{"compound": "the reaction CHCCHCHCC* → CHCCH* + CHCC* on Si-terminated PtSi(011) (axes b < a < c)", "method": "harmonic transition-state theory on r2SCAN+rVV10//rev-vdW-DF2", "remark": "the same calculation in rev-vdW-DF2 missed its lab check on barriers", "log10 of the forward rate constant in s⁻¹ at 200 °C": -10.7, "log10 of the forward rate constant in s⁻¹ at 300 °C": -6.5, "log10 of the forward rate constant in s⁻¹ at 400 °C": -3.6, "log10 of the site-normalized backward rate constant in s⁻¹ at unit coverages, 300 °C": -1.4}
{"compound": "surface step cyclo[CH(SiCl2)CHCHCHCH]* → (Cp)* + SiCl2* on the Ru/Si-terminated CsCl-type RuSi(110) surface", "method": "harmonic transition-state theory on optB88-vdW//rev-vdW-DF2", "remark": "the same calculation in rev-vdW-DF2 missed its lab check on barriers", "log10 of the forward rate constant in s⁻¹ at 200 °C": 3.1, "log10 of the forward rate constant in s⁻¹ at 300 °C": 4.8, "log10 of the forward rate constant in s⁻¹ at 400 °C": 6.1, "log10 of the site-normalized backward rate constant in s⁻¹ at unit coverages, 300 °C": 7.1}
{"compound": "the reaction Ir(CH2CHCH2)(CO)* → Ir(CH2CHCH2)* + CO* on Si-terminated IrSi(011) (axes b < a < c)", "method": "harmonic transition-state theory on RPBE//rev-vdW-DF2", "remark": "the barrier may be too low, as DFT didn't follow the whole path", "log10 of the forward rate constant in s⁻¹ at 200 °C": 7.0, "log10 of the forward rate constant in s⁻¹ at 300 °C": 8.0, "log10 of the forward rate constant in s⁻¹ at 400 °C": 8.7, "log10 of the site-normalized backward rate constant in s⁻¹ at unit coverages, 300 °C": 9.4}
{"compound": "SiHCl* dissociation to SiH* + Cl* at the (111) surface of copper", "method": "harmonic transition-state theory on optB88-vdW//rev-vdW-DF2", "remark": "the same calculation in rev-vdW-DF2 missed its lab check on barriers", "log10 of the forward rate constant in s⁻¹ at 200 °C": 9.0, "log10 of the forward rate constant in s⁻¹ at 300 °C": 9.6, "log10 of the forward rate constant in s⁻¹ at 400 °C": 10.0, "log10 of the site-normalized backward rate constant in s⁻¹ at unit coverages, 300 °C": 9.8}
{"compound": "Ru(C2H5)(CO)2* → Ru(C2H5)(CO)* + CO* on Ru(10-15)", "method": "harmonic transition-state theory on RPBE//rev-vdW-DF2", "log10 of the forward rate constant in s⁻¹ at 200 °C": 13.0, "log10 of the forward rate constant in s⁻¹ at 300 °C": 13.1, "log10 of the forward rate constant in s⁻¹ at 400 °C": 13.1, "log10 of the site-normalized backward rate constant in s⁻¹ at unit coverages, 300 °C": 11.9}
{"compound": "reaction Mo((CH3)3CN)2(N(CH3)2)2* → Mo((CH3)3CN)2(CH3NCH2)(N(CH3)2)* + H* on Mo(110) precovered with 1.1 (CH3)3CN per nm²", "system": "simulation cell of 1.75 nm² in the surface plane", "method": "harmonic transition-state theory on r2SCAN+rVV10//rev-vdW-DF2", "remark": "the same calculation in rev-vdW-DF2 missed its lab check on clean surfaces' barriers; an adsorbed state may be short-lived; may be too fast, as any rise to the separated fragments isn't counted", "log10 of the forward rate constant in s⁻¹ at 200 °C": 9.8, "log10 of the forward rate constant in s⁻¹ at 300 °C": 10.4, "log10 of the forward rate constant in s⁻¹ at 400 °C": 10.8}
{"compound": "the reaction Ni(tmeda)* → Ni* + tmeda* on Ni(111)", "system": "tmeda: tetramethylethylenediamine", "method": "harmonic transition-state theory on optB88-vdW//rev-vdW-DF2", "remark": "the same calculation in rev-vdW-DF2 missed its lab check on barriers; DFT didn't follow the whole path", "log10 of the forward rate constant in s⁻¹ at 200 °C": -3.2, "log10 of the forward rate constant in s⁻¹ at 300 °C": -0.4, "log10 of the forward rate constant in s⁻¹ at 400 °C": 1.6, "log10 of the site-normalized backward rate constant in s⁻¹ at unit coverages, 300 °C": 8.7}
{"compound": "*CNH2 → *CNH + *H on the Al/Ni-terminated NiAl(110) facet", "method": "harmonic transition-state theory on RPBE//rev-vdW-DF2", "log10 of the forward rate constant in s⁻¹ at 200 °C": -3.0, "log10 of the forward rate constant in s⁻¹ at 300 °C": -0.3, "log10 of the forward rate constant in s⁻¹ at 400 °C": 1.6, "log10 of the site-normalized backward rate constant in s⁻¹ at unit coverages, 300 °C": 0.9}
{"compound": "surface decomposition of CH3NH* to CH3N* + H* on the Si termination of tetragonal-phase WSi2(112)", "method": "harmonic transition-state theory on optB88-vdW//rev-vdW-DF2", "remark": "the same calculation in rev-vdW-DF2 missed its lab check on barriers; the surface itself rearranges", "log10 of the forward rate constant in s⁻¹ at 200 °C": -4.0, "log10 of the forward rate constant in s⁻¹ at 300 °C": -1.3, "log10 of the forward rate constant in s⁻¹ at 400 °C": 0.7, "log10 of the site-normalized backward rate constant in s⁻¹ at unit coverages, 300 °C": -2.0}
{"compound": "the reaction CCCC* → CCC* + C* on Si-terminated NiSi2(111)", "method": "harmonic transition-state theory on r2SCAN+rVV10//rev-vdW-DF2", "remark": "the same calculation in rev-vdW-DF2 missed its lab check on barriers; the surface itself rearranges; a much lower path may exist", "log10 of the forward rate constant in s⁻¹ at 200 °C": -11.9, "log10 of the forward rate constant in s⁻¹ at 300 °C": -7.4, "log10 of the forward rate constant in s⁻¹ at 400 °C": -4.3}
{"compound": "elementary step Al(CH3)Cl* → AlCl* + CH3* on RhAl(110) with mixed Al/Rh termination", "method": "harmonic transition-state theory on r2SCAN+rVV10//rev-vdW-DF2", "remark": "the same calculation in rev-vdW-DF2 missed its lab check on barriers", "log10 of the forward rate constant in s⁻¹ at 200 °C": 8.0, "log10 of the forward rate constant in s⁻¹ at 300 °C": 8.7, "log10 of the forward rate constant in s⁻¹ at 400 °C": 9.1, "log10 of the site-normalized backward rate constant in s⁻¹ at unit coverages, 300 °C": 8.4}
{"compound": "surface reaction C2H4_ads → CH2CH_ads + H_ads on Rh(111) with 4.0 × 10¹⁴ cm⁻² of preadsorbed C", "system": "simulation cell of 1.01 nm² in the surface plane", "method": "harmonic transition-state theory on optB88-vdW//rev-vdW-DF2", "remark": "the same calculation in rev-vdW-DF2 missed its lab check on clean surfaces' barriers", "log10 of the forward rate constant in s⁻¹ at 200 °C": 6.2, "log10 of the forward rate constant in s⁻¹ at 300 °C": 7.3, "log10 of the forward rate constant in s⁻¹ at 400 °C": 8.0, "log10 of the site-normalized backward rate constant in s⁻¹ at unit coverages, 300 °C": 9.4}
{"compound": "reaction dmap* → CH3CHCH2N(CH3)CH3* + O* on Al-terminated θ-CuAl2(001)", "system": "dmap: 1-dimethylamino-2-propoxide", "method": "harmonic transition-state theory on rev-vdW-DF2", "remark": "this method missed its lab check on barriers; a structure isn't fully relaxed", "log10 of the forward rate constant in s⁻¹ at 200 °C": 3.7, "log10 of the forward rate constant in s⁻¹ at 300 °C": 5.5, "log10 of the forward rate constant in s⁻¹ at 400 °C": 6.7, "log10 of the site-normalized backward rate constant in s⁻¹ at unit coverages, 300 °C": -6.5}
{"compound": "elementary step SiClCH2CHCH2* → CH2CHCH2* + SiCl* on NiSi(111) with mixed Ni/Si termination", "method": "harmonic transition-state theory on r2SCAN+rVV10//rev-vdW-DF2", "remark": "the same calculation in rev-vdW-DF2 missed its lab check on barriers; the surface itself rearranges", "log10 of the forward rate constant in s⁻¹ at 200 °C": 2.4, "log10 of the forward rate constant in s⁻¹ at 300 °C": 4.4, "log10 of the forward rate constant in s⁻¹ at 400 °C": 5.9}
{"compound": "the reaction SiI3N(CH3)2* → N(CH3)2* + SiI3* on Si-terminated tetragonal MoSi2(112)", "method": "harmonic transition-state theory on r2SCAN+rVV10//rev-vdW-DF2", "remark": "the same calculation in rev-vdW-DF2 missed its lab check on barriers; only an estimate, as no saddle converged; further bonds break past the saddle", "log10 of the forward rate constant in s⁻¹ at 200 °C": 5.2, "log10 of the forward rate constant in s⁻¹ at 300 °C": 6.8, "log10 of the forward rate constant in s⁻¹ at 400 °C": 7.8, "log10 of the site-normalized backward rate constant in s⁻¹ at unit coverages, 300 °C": -5.4, "log10 γ at 300 °C, γ = reaction probability per gas-surface collision": -2.4}
{"compound": "the reaction TiHNF* → TiHN* + F* on N/Ti-terminated TiN(100)", "method": "harmonic transition-state theory on RPBE//rev-vdW-DF2", "log10 of the forward rate constant in s⁻¹ at 200 °C": -7.0, "log10 of the forward rate constant in s⁻¹ at 300 °C": -3.5, "log10 of the forward rate constant in s⁻¹ at 400 °C": -1.1, "log10 of the site-normalized backward rate constant in s⁻¹ at unit coverages, 300 °C": 5.6}